Computed values

Within scalar-relativistic PBE0, a two-atom system of uncharged S and In in free space (lowest electronic state found, head-on collision, vs. center-of-mass energy) (remark: not checked against measurements) is found to have an internuclear separation at closest approach for E = 1 eV of 1.758 Å, an internuclear separation at closest approach for E = 3 eV of 1.688 Å, an internuclear separation at closest approach for E = 10 eV of 1.535 Å, an internuclear separation at closest approach for E = 30 eV of 1.319 Å, an internuclear separation at closest approach for E = 100 eV of 1.037 Å and an internuclear separation at closest approach for E = 300 eV of 0.803 Å. a two-atom system of uncharged Br and Ir in free space (lowest electronic state found, head-on collision, vs. center-of-mass energy) was studied in scalar-relativistic MP2 (remark: not checked against measurements; lacks spin-orbit coupling, which matters here), where its internuclear separation at closest approach for E = 1 eV equals 1.789 Å, its internuclear separation at closest approach for E = 3 eV equals 1.722 Å, its internuclear separation at closest approach for E = 10 eV equals 1.585 Å, its internuclear separation at closest approach for E = 30 eV equals 1.401 Å and its internuclear separation at closest approach for E = 100 eV equals 1.160 Å. Within scalar-relativistic CCSD(T), a two-atom system of uncharged H and Nb in free space (lowest electronic state found, head-on collision, vs. center-of-mass energy) (remark: not checked against measurements) is found to have an internuclear separation at closest approach for E = 1 eV of 1.205 Å, an internuclear separation at closest approach for E = 3 eV of 1.120 Å, an internuclear separation at closest approach for E = 10 eV of 0.948 Å, an internuclear separation at closest approach for E = 30 eV of 0.742 Å, an internuclear separation at closest approach for E = 100 eV of 0.519 Å and an internuclear separation at closest approach for E = 300 eV of 0.3343 Å. an isolated pair of neutral Si and In atoms (lowest electronic state found, head-on collision, by centre-of-mass energy) was studied in scalar-relativistic r2SCAN (remark: not checked against measurements), where its internuclear separation at closest approach for E = 1 eV equals 1.903 Å, its internuclear separation at closest approach for E = 3 eV equals 1.781 Å, its internuclear separation at closest approach for E = 10 eV equals 1.561 Å, its internuclear separation at closest approach for E = 30 eV equals 1.302 Å, its internuclear separation at closest approach for E = 100 eV equals 1.018 Å and its internuclear separation at closest approach for E = 300 eV equals 0.789 Å. Within scalar-relativistic MP2, a two-atom system of uncharged Ni and Y in free space (lowest electronic state found, head-on collision, vs. center-of-mass energy) (remark: not checked against measurements) is found to have an internuclear separation at closest approach for E = 300 eV of 0.799 Å, an internuclear separation at closest approach for E = 1000 eV of 0.597 Å and an internuclear separation at closest approach for E = 3000 eV of 0.4157 Å. a two-atom system of uncharged Cr and Ge in free space (lowest electronic state found, head-on collision, vs. center-of-mass energy) was studied in scalar-relativistic PBE0 (remark: not checked against measurements), where its internuclear separation at closest approach for E = 1000 eV equals 0.535 Å and its internuclear separation at closest approach for E = 3000 eV equals 0.3777 Å. an isolated pair of neutral Mn and I atoms (lowest electronic state found, head-on collision, by centre-of-mass energy) was studied in scalar-relativistic Hartree-Fock (remark: not checked against measurements), where its internuclear separation at closest approach for E = 1000 eV equals 0.621 Å and its internuclear separation at closest approach for E = 3000 eV equals 0.443 Å. Within scalar-relativistic r2SCAN, an isolated pair of neutral Sc and Pb atoms (lowest electronic state found, head-on collision, by centre-of-mass energy) (remark: not checked against measurements) is found to have an internuclear separation at closest approach for E = 300 eV of 0.894 Å, an internuclear separation at closest approach for E = 1000 eV of 0.649 Å and an internuclear separation at closest approach for E = 3000 eV of 0.459 Å. a two-atom system of uncharged Mn and W in free space (lowest electronic state found, head-on collision, vs. center-of-mass energy) was studied in scalar-relativistic CCSD(T) (remark: not checked against measurements; lacks spin-orbit coupling, which matters here; less sure, as one determinant describes the pair poorly), where its internuclear separation at closest approach for E = 3 eV equals 1.583 Å and its internuclear separation at closest approach for E = 10 eV equals 1.416 Å. Within scalar-relativistic MP2, a two-atom system of uncharged Y and Te in free space (lowest electronic state found, head-on collision, vs. center-of-mass energy) (remark: not checked against measurements) is found to have an internuclear separation at closest approach for E = 3000 eV of 0.496 Å. Within scalar-relativistic ωB97M-V, a two-atom system of uncharged N and Zn in free space (lowest electronic state found, head-on collision, vs. center-of-mass energy) (remark: not checked against measurements) is found to have an internuclear separation at closest approach for E = 1 eV of 1.611 Å, an internuclear separation at closest approach for E = 3 eV of 1.429 Å, an internuclear separation at closest approach for E = 10 eV of 1.217 Å, an internuclear separation at closest approach for E = 30 eV of 0.999 Å, an internuclear separation at closest approach for E = 100 eV of 0.749 Å and an internuclear separation at closest approach for E = 300 eV of 0.552 Å. a two-atom system of uncharged Ne and Tc in free space (lowest electronic state found, head-on collision, vs. center-of-mass energy) was studied in scalar-relativistic Hartree-Fock (remark: not checked against measurements), where its internuclear separation at closest approach for E = 1 eV equals 2.222 Å, its internuclear separation at closest approach for E = 3 eV equals 1.831 Å, its internuclear separation at closest approach for E = 10 eV equals 1.509 Å, its internuclear separation at closest approach for E = 30 eV equals 1.222 Å, its internuclear separation at closest approach for E = 100 eV equals 0.916 Å and its internuclear separation at closest approach for E = 300 eV equals 0.681 Å. Within scalar-relativistic PBE0, a two-atom system of uncharged Nb and Mo in free space (lowest electronic state found, head-on collision, vs. center-of-mass energy) (remark: not checked against measurements) is found to have an internuclear separation at closest approach for E = 1000 eV of 0.666 Å and an internuclear separation at closest approach for E = 3000 eV of 0.4728 Å. Within scalar-relativistic r2SCAN, a two-atom system of uncharged Zr and Mo in free space (lowest electronic state found, head-on collision, vs. center-of-mass energy) (remark: not checked against measurements) is found to have an internuclear separation at closest approach for E = 1000 eV of 0.661 Å and an internuclear separation at closest approach for E = 3000 eV of 0.4704 Å. an isolated pair of neutral Kr and Sb atoms (lowest electronic state found, head-on collision, by centre-of-mass energy) was studied in scalar-relativistic CCSD(T) (remark: not checked against measurements), where its internuclear separation at closest approach for E = 1000 eV equals 0.686 Å and its internuclear separation at closest approach for E = 3000 eV equals 0.4812 Å. Within scalar-relativistic PBE0, an isolated pair of neutral Rh and Ag atoms (lowest electronic state found, head-on collision, by centre-of-mass energy) (remark: not checked against measurements) is found to have an internuclear separation at closest approach for E = 1000 eV of 0.698 Å and an internuclear separation at closest approach for E = 3000 eV of 0.501 Å.